First-principles data

r2SCAN+rVV10 run on wurtzite-type AlN with zinc substituted on 16.7% and silicon on 16.7% of the cation sites, (0001) film, biaxial strain ε = -1%, one Al32Zn8Si8N48 quasirandom cell, no domain walls finished: e33^clamped-ion = -0.60 C m⁻², internal-relaxation part of the piezoelectric stress coefficient e33 = 1.63 C m⁻², clamped-ion component C33 of the elastic tensor = 513 GPa